1. trigonal Li6NI3 in #164: PBEsol formation energy per atom -0.97 eV atom⁻¹
2. rhombohedral ordered In0.5Ga0.5As0.5Sb0.5 in #160: r²SCAN+D3(BJ) formation energy per atom -0.20 eV atom⁻¹
3. Ti6SiAs in Pm-3: LAK formation energy per atom -0.41 eV atom⁻¹
4. Hf6Mo3TlIn2 in Cmmm: LDA (remark: doubtful: it includes the strain energy of another functional's geometry) formation energy per atom -0.21 eV atom⁻¹
5. monoclinic ordered In0.75Al0.25As0.75Sb0.25 in #6: r²SCAN formation energy per atom -0.36 eV atom⁻¹
6. rhombohedral GeHfO3 in #160: LDA (remark: doubtful: it includes the strain energy of another functional's geometry) formation energy per atom -2.84 eV atom⁻¹
7. cubic SnInY6C2 in #225: r²SCAN formation energy per atom -0.80 eV atom⁻¹
8. trigonal Sn2Ca in #164: vdW-DF2 formation energy per atom -0.42 eV atom⁻¹